First-principles data

When Rh on Al's site in AlSb (F-43m) is calculated with HSE06, the zero phonon line (electron capture at charge 0) is 0.96 eV.
We ran binary-encounter-Bethe (BEB) theory on G0W0 levels//ωB97X-D3(BJ) on gaseous Zn(Me-amd)2 (name: bis(N,N'-dimethylacetamidinato)zinc) (remark: not checked against measurements) and found that its total electron-impact ionization cross section at 8 eV is 0.213 Å², its total electron-impact ionization cross section at 10 eV is 1.13 Å², its total electron-impact ionization cross section at 12 eV is 2.63 Å², its total electron-impact ionization cross section at 15 eV is 5.73 Å², its total electron-impact ionization cross section at 20 eV is 12.8 Å² and its total electron-impact ionization cross section at 30 eV is 23.1 Å².
We ran r2SCAN with HSE06 band edges on interstitial Ar in GaAl7N8 (Cm) (an ordered alloy, with the pure elements as reservoirs) (remark: a lower state may be missing; not checked against measurements) and found that its formation energy with Fermi level in mid gap is 9.82 eV and its most stable charge with Fermi level in mid gap is 0.00 e.
We ran DD-RSH-CAM on the point defect N_i in cubic GaAl3P4 (P-43m) (an ordered alloy) (remark: a lower state may be missing; a charge may not be stable; this method missed its lab check) and found that its transition level above valence band (+2/+1) is 0.22 eV and its transition level below conduction band (+2/+1) is 2.24 eV.
When polar orthorhombic (Pca21) ZrO2 with Sn on 6.25% of the cation sites ((111) film at +2% biaxial strain, one quasi-random Zr30Sn2O64 cell, uniform polarization reversal with the polar and spacer layers swapping roles) is calculated with r2SCAN+rVV10 (remark: not checked against measurements; another path to the same state is lower), the switching barrier is 57.4 meV per formula unit.
When the point defect Os_Si in beta-silicon nitride (charge +2, spin 1, about Cs symmetry, nucleus: Si with 4 N at 1.71 to 1.80 Å, 3.26 Å from the atom with the most spin, mean of 2 alike) is calculated with HSE06 (remark: the ground state is unsure; the isotropic part lacks core polarization), the principal ²⁹Si hyperfine value (smallest in size) is -3.82 MHz, the principal ²⁹Si hyperfine value (middle in size) is -3.98 MHz and the principal ²⁹Si hyperfine value (largest in size) is -7.39 MHz.
We ran BEEF-vdW on rescaled rev-vdW-DF2 geometries on one tin atom incorporated on the titanium sublattice of Ti5Si3 at 0.2 Å below the Si/Ti-terminated (0001) face (remark: the same calculation in rev-vdW-DF2 missed its lab check on pure metals) and found that its substitution energy (Sn taken from solid α-Sn, Ti returned to solid Ti) is 0.20 eV and its segregation energy (from the like site 5.1 Å deep, negative if this site is favored) is -1.96 eV.
When the 78 O atoms in amorphous gallium-zinc oxide (1:5 Ga:Zn) (defect-free, quenched sample 6) is calculated with LAK on r2SCAN geometries (remark: such values missed their lab check; a learned potential made the glass), the mean size of the quadrupole coupling C_Q of ¹⁷O (over all) is 2.72 MHz, the mean size of the quadrupole coupling C_Q of ¹⁷O (over the 17 bonded to 3 metals) is 4.01 MHz and the mean size of the quadrupole coupling C_Q of ¹⁷O (over the 59 bonded to 4 metals) is 2.34 MHz.
When Si–Si bond rupture in aqueous medium with HF as the etching species (silicon represented by the cluster Si(OH)3–SiH2SiH3) (3 further explicit waters, etchant at 1 mol/L, associative path) is calculated with PBE0-D3(BJ)/SMD//B3LYP-D4 (remark: this method missed its lab check; the change with temperature is unreliable), the log10 of the Eyring rate per bond in s⁻¹ (80 °C, 1 mol/L of etchant) is 1.6.
When silicon on the arsenic sublattice at the As-core 90° Shockley partial dislocation in cubic aluminum arsenide (F-43m) (Burgers vector 1/6⟨112⟩, line along ⟨110⟩, glide plane (111), core structure: glide set, with the double-period reconstruction, one defect per 16.1 Å of line) is calculated with HSE06 on r2SCAN geometries (remark: not checked against measurements), the most stable charge state (at the core, Fermi level at mid-gap) is -1 e, the most stable charge state (in the bulk, Fermi level at mid-gap) is -1 e and the transition level above the bulk valence band (0/-1, in the bulk) is 0.29 eV.
When near-interface V_O, SiO2 on the polar faces of GaN (3.0 Å into the amorphous SiO2 from interface 1, the Ga face, (0001), of GaN against SiO2, total charge 0, reaction: among the atoms of Si-Si + HF, a step that breaks Ga-F, Si-Si and O-H and forms Ga-H, Si-F and Si-F) is calculated with r2SCAN+rVV10 (remark: one path at one site in one model; not checked against measurements), the energy of the initial state relative to the neutral site alone and HF in the gas is -1.37 eV and the energy of the final state relative to the neutral site alone and HF in the gas is -2.55 eV.
When a free-standing (001) film of 6 cation layers cut from monoclinic (P21/c) ZrO2 (2×1 cell, bare, doped with 2 Al for Zr and 1 O vacancy per 54 Å² cell, dopants in the second cation layer) is calculated with r2SCAN+rVV10 (remark: not checked against measurements; the k-mesh can miss a band edge), the ionisation energy (face near the dopants) is 8.11 eV, the ionisation energy (far face) is 7.62 eV, the electron affinity (face near the dopants) is 4.24 eV, the electron affinity (far face) is 3.75 eV and the calculated band gap (counting any surface states) is 3.87 eV.
We ran r2SCAN on r2SCAN+rVV10 geometries on a Pt atom (bonded to 4 C, and to 3 Ru of the surface) of intact adsorbed Pt(MeCp)Me3 on clean Ru(0001) (coverage 0.99 per nm²) (remark: partly dissociated, with a bond stretched by over 18%; at best metastable, as a reacted form is lower) and found that its Bader charge of Pt (ground state) is 0.20 e, its Bader charge of Pt (with the core hole, counting its charge) is 0.20 e and its adsorbate's gain of Bader electrons with the core hole (which overstates the charge transfer) is 0.82.
When one He atom in glassy GeSe2 (at one cell's bottleneck, in a ring of 10 Ge and 10 Se atoms, centred 2.5 Å from the nearest atom of the undisturbed glass, closest contact He to Se 2.70 Å) is calculated with r2SCAN+rVV10 (remark: a learned potential made the glass), the length of the hop over the barrier is 6.6 Å, the largest net move of an atom of the glass in the hop over the barrier is 0.1 Å, the barrier of that single hop from its shallower side (at coarser settings) is 0.22 eV and the barrier of that single hop from its deeper side (at coarser settings) is 0.23 eV.
We ran HSE06 on the point defect K_As in α-arsenic triselenide (on the 4e site with 3 Se neighbours at a mean 2.42 Å, with the pure elements as reservoirs) (remark: not checked against measurements) and found that its formation energy with Fermi level in mid gap is -0.98 eV, its most stable charge with Fermi level in mid gap is 0.00 e, its formation energy with Fermi level at valence band top (charge 0) is -0.98 eV and its formation energy with Fermi level at valence band top (charge -2) is 1.88 eV.
We ran HSE06 on the point defect Pt_In in indium phosphide (charge +1, spin 1, about Cs symmetry, nucleus: Pt with 4 P at 2.32 to 2.36 Å, part of the defect and with the most spin) (remark: transition-metal guests' couplings missed their lab check; the ground state is unsure; much of the isotropic part may be the PAW potential's error; the orbital term is left out, and may be large) and found that its isotropic ¹⁹⁵Pt hyperfine coupling a is -554 MHz.
We ran LAK + Landauer transport on F at the Σ5 (210)[001] symmetric tilt grain boundary in bcc W (substituting for W, 1.11 solute atoms per nm²) (remark: the same calculation in r2SCAN missed its lab check on pure metals' clean boundaries; the functionals differ widely on the added resistance; may not be converged) and found that its specific resistance added to the clean boundary's is -0.020 fΩ m², its specific resistance is 1.57 fΩ m², its mean electron reflection probability is 54.0 % and its Landauer conductance per area is 0.3437 ×10¹⁵ S/m².
We ran HSE06 on the point defect Cr_Zr in monoclinic zirconia (P21/c) (charge -1, spin 3/2, about C1 symmetry, nucleus: O with 1 Cr at 2.05 Å and 2 Zr at 2.06 to 2.14 Å, 2.05 Å from the atom with the most spin) and found that its isotropic ¹⁷O hyperfine coupling a is 3.59 MHz, its axial ¹⁷O hyperfine coupling b (A∥ = a + 2b) is 1.24 MHz, its quadrupole coupling eQVzz/h of ¹⁷O is -2.66 MHz, its field-gradient asymmetry η is 0.31, its net spin on the atom (in its Voronoi cell) is 0.009 electrons and its net s spin on the atom (in its PAW sphere) is -0.002 electrons.
When an O atom (bonded to 2 In and 1 Ga; 3.33 Å from the defect) at an O vacancy (charge 0; the missing O was bonded to 1 In and 2 Ga; nearest metals Ga at 1.4 Å, In at 1.9 Å, Ga at 2.2 Å, In at 3.6 Å and Ga at 3.7 Å) in amorphous indium-gallium oxide (1:1 In:Ga) is calculated with LAK on r2SCAN geometries (remark: such values missed their lab check; a learned potential made the glass), the quadrupole coupling C_Q of ¹⁷O is 3.52 MHz.
When Bi on As's site at the As core of the perfect 60° dislocation in GaAs (F-43m) (Burgers vector 1/2⟨110⟩, line along ⟨110⟩, glide plane (111), core structure: glide set, with a 5/7 ring and a single period, one defect per 16.0 Å of line) is calculated with r2SCAN (remark: not checked against measurements), the transition level above the bulk valence band (+2/0, at the core) is 0.22 eV.
We ran r2SCAN+rVV10 on neodymium-doped HfO2 in the polar Pca2_1 phase, Nd on 6.25% of cation sites with compensating V_O on 1.56% of O sites ((111) film at -2% biaxial strain, one quasi-random Hf30Nd2O63 cell, uniform polarization reversal with oxygen crossing the cation planes, through Pbcm) (remark: 4f levels left out) and found that its volume per cation site (at the transition state) is 32.44 Å³ and its calculated band gap (at the transition state) is 3.82 eV.
We ran HSE06 on r2SCAN geometries on a Ga atom (neighbours O at 1.87, 1.90 and 1.90 Å; nearest metal Ga at 3.03 Å; 1.72 Å from the defect) with the most spin in its sphere at an O vacancy with one H 2.3 Å away (charge 0; as H on metal; the missing O was bonded to 1 In and 2 Ga; the metals nearest to the vacant site are Ga at 1.7 Å, Ga at 2.0 Å, In at 2.2 Å, Zn at 3.1 Å and Ga at 3.2 Å) in a-InGaZnO (In:Ga:Zn = 1:4:1) (remark: not checked against measurements; a learned potential made the glass; this method's Ga and In couplings were 30 to 70% too small in two measured radicals; the isotropic part lacks core polarization; this form is never the stable one in HSE06) and found that its isotropic ⁶⁹Ga hyperfine coupling is 3019 MHz, its principal ⁶⁹Ga hyperfine value (smallest in size) is 2944 MHz, its principal ⁶⁹Ga hyperfine value (middle in size) is 2945 MHz and its principal ⁶⁹Ga hyperfine value (largest in size) is 3169 MHz.
When cubic gallium antimonide (F-43m) (in compression along [100], other stresses relaxed) is calculated with r2SCAN, the volume change (at 0.8% compressive strain) is -0.3 %, the volume change (at 2% compressive strain) is -0.8 %, the volume change (at 4% compressive strain) is -1.5 %, the volume change (at 6% compressive strain) is -2.1 %, the volume change (at 8% compressive strain) is -2.8 % and the volume change (at 10% compressive strain) is -3.4 %.
When Si3H8(ads) → SiH3SiH2SiH2(ads) + H(ads) on MoSi2(112) (tetragonal, Si termination, I precoverage 5.6 nm⁻²) (1.24 nm² cell) is calculated with rev-vdW-DF2 (remark: this method missed its lab check on clean surfaces' barriers; the barrier may be far too high, as the path may not begin at the reactant's lowest pose; the surface itself rearranges; the layer rearranges into a higher form than its reference, and a lower one may exist; the search may have missed a lower arrangement of the layer; it binds differently on the clean surface), the energy of the transition state less that on the clean surface, both relative to the gas is 0.97 eV.
When gaseous RhCp(vtms) (name: (cyclopentadienyl)(vinyltrimethylsilane)rhodium) is calculated with binary-encounter-Bethe (BEB) theory on Hartree-Fock orbitals with an ωB97M-V threshold (remark: not checked against measurements), the peak total electron-impact ionization cross section is 33.2 Å² and the electron energy at the peak of the ionization cross section is 74 eV.
When a Ga atom (with a share of the trapped electrons; neighbours O at 1.87, 1.94 and 1.98 Å; nearest metal Ga at 2.43 Å; 1.41 Å from the defect) at an O vacancy (charge 0; the missing O was bonded to 3 Ga; nearest metals Ga at 1.4 Å, Ga at 1.6 Å, Ga at 2.3 Å, Ga at 3.1 Å and Ga at 3.6 Å) in non-crystalline Ga2O3 is calculated with r2SCAN ΔSCF (remark: not checked against measurements; a learned potential made the glass), the core-level Ga 2p binding-energy shift (relative to its element's mean in the defect-free film) is -0.02 eV.
When tetragonal (P42/nmc) ZrO2 with La on 12.5% of the cation sites and W on 6.25% of the cation sites (stress-free, one quasi-random Zr26La4W2O64 cell) is calculated with LDA (remark: not checked against measurements; the tetragonal cell is distorted, and is tetragonal only on average; the cell is held, and may deform if free), the mean optical permittivity is 5.59.
We ran r2SCAN+rVV10 on the band of the antisymmetric C-H stretch of CH3 bonded to N (2 modes per cell) at the reacting site after the step SiMe3(NMe2) → SiMe3* + NMe2* on clean Mo(110) (1.1 nm² cell) (remark: such values missed their lab check in r2SCAN+rVV10; the product may have lower forms) and found that its harmonic wavenumber of the band's lowest mode is 3004 cm-1 and its harmonic wavenumber of the band's highest mode is 3009 cm-1.
When a C atom (bonded to H and 2 C, and to Ni of the surface) of intact adsorbed RuCp2 on NiSi(010) (clean surface, Pnma indexing, b = shortest axis) (coverage 0.89 per nm²) is calculated with RPBE ΔSCF on r2SCAN+rVV10 geometries (remark: its lab check passed, but had no case like this; the thin slab distorts; the surface is metastable, as it has a lower form; partly dissociated, with a bond stretched by over 18%), the core-level C 1s binding energy (from the Fermi level, calibrated to one measured line) is 284.18 eV.
We ran rev-vdW-DF2 on Ga on Sn's site beside a vacancy of S in free-standing monolayer 1T-SnS2 (remark: not checked against measurements) and found that its formation energy when neutral (from solid Ga, α-Sn and α-S) is 1.16 eV.
We ran r2SCAN on HSE06 geometries on the point defect C_i in germanium (at the measured lattice, charge +1, spin 1/2, about C2v symmetry, nucleus: Ge with 1 C at 1.86 Å and 2 Ge at 2.39 Å, 1.86 Å from the atom with the most spin) and found that its net spin on the atom (in its Voronoi cell) is -0.010 electrons.
We ran HSE06 on W on Ga's site with added H near the interface of amorphous Al2O3 on β-Ga2O3(-201) (2.3 Å into the β-Ga2O3 from interface 1) (remark: one site in one model; the passivant doesn't stay bonded at the defect; its depth differs with its charge; this method missed its lab check) and found that its isotropic W-183 hyperfine coupling of the atom with the most spin (charge state +3) is -113.6 MHz.